Computed values

Formula, Space group, Case, Method, Remark, Result
BaCuSi2, Cmcm, -, vdW-DF-cx, -, average volume per atom 21 Å³ per atom
C6H6TlIO2, "P-1, triclinic", on the lattice of C6H6AlIO2, vdW-DF2, -, harmonic mean of the directional hole effective masses 2.656 m_0
SrLu2HfO6, "R-3, rhombohedral", on the lattice of SrLa2HfO6, GGA-PBEsol, -, Debye temperature (elastic) 360.4 K
TiFe2Ga5, "I4/mmm, tetragonal", -, r²SCAN, -, average volume per atom 14 Å³ per atom
ordered Cd0.8Zn0.2Se, "I-4, tetragonal", -, r2SCANh, -, theoretical band gap 1.7 eV
In2Al2SeS3, "C2/m, monoclinic", C2/m order with 60% unlike pairs, r²SCAN, -, density 3.633 g cm⁻³; ⟨d_NN⟩ 2.381 Å; cell parameter a 10.78 Å; b 5.845 Å; cell length c 13.32 Å; conventional-cell β 92.17 °
Ti2NbAl5, "I4/mmm, tetragonal", -, r²SCAN, -, cell parameter a 3.929 Å; cell length c 16.42 Å; density 4.239 g cm⁻³; ⟨d_NN⟩ 2.761 Å
GdAuOS, "Cmme, orthorhombic", -, SevenNet-0 (machine-learned potential), -, bulk modulus K 84 GPa
GaAl6P2As5, "Imm2, orthorhombic", -, PET-OMAD-S (machine-learned potential), without LO-TO splitting, highest phonon wavenumber at q = 0 (without LO–TO splitting) 439 cm⁻¹
CdSiN2, "I-42d, tetragonal", "+2.4% biaxial strain in the (001) plane, other dimensions held", GLLB-SC, -, theoretical smallest valence-to-conduction band gap at the same k-point 3.163 eV
InSiTe3, P-31m, -0.5% biaxial strain in the (0001) plane, r2SCAN+D3(BJ), -, theoretical band gap 0.7 eV
TiMnIrGe, "F-43m, cubic", -, GGA-PBEsol, -, Hill-averaged shear modulus G_H 107.8 GPa; Young's modulus (Voigt–Reuss–Hill average) 282.0 GPa; elastic stiffness coefficient c11 393.4 GPa; elastic stiffness coefficient c12 169.0 GPa; elastic stiffness coefficient c44 105.0 GPa; Voigt-Reuss-Hill Poisson ratio ν_VRH 0.307
CdHgSe2, P3m1, -, LDA, -, formation energy from the elements -0.3 eV atom⁻¹
Mg2GeSe4, "Fd-3m, cubic", "+1.5% biaxial strain in the (001) plane, other dimensions held", HSE06, -, energy relative to the unstrained structure 4.313 meV per atom; mean in-plane stress (negative in compression) 1.969 GPa
SrInAs, "P-6m2, hexagonal", -, r²SCAN, doubtful: the cell is unstable against strain in DFT, elastic stiffness coefficient c11 46.14 GPa; elastic stiffness coefficient c12 79.83 GPa; elastic stiffness coefficient c13 13.66 GPa; elastic stiffness coefficient c33 55.92 GPa; elastic stiffness coefficient c44 22.65 GPa
Ni2PtAl3, "P3m1, trigonal", +1% biaxial strain in the (10-10) plane, HLE17, -, "near-Fermi-level density of states (DOS, window half-width ≈ 0.2 eV) 0.436 states/eV per atom"
BaSrLuFeO6, "F-43m, cubic", -, TM, -, net magnetic moment μ 0.3 μB/atom
Sc5GeTe4, "I4/m, tetragonal", -, r²SCAN, -, average volume per atom 25 Å³ per atom
Cs3RbOBr2, "Immm, orthorhombic", -, r²SCAN, -, theoretical band gap 0.9 eV
Mg3GaN3, "P6_3/mmc, hexagonal", -, GGA-PBEsol, -, bulk modulus K 97 GPa
MnGaAl3, Imma, "+1.5% biaxial strain in the (001) plane, other dimensions held", GGA-PBEsol, doubtful, energy relative to the unstrained structure 5.457 meV per atom
ordered InSe1.25S0.75, "Cm, monoclinic", Cm order with 44% unlike pairs, HSE06+D3, -, theoretical band gap 1.0 eV
Hf3Si5Ge, "C2, monoclinic", -, r²SCAN, -, average volume per atom 16 Å³ per atom
PbHfSe3, Amm2, -, HSE06, -, theoretical smallest valence-to-conduction band gap at the same k-point 1.740 eV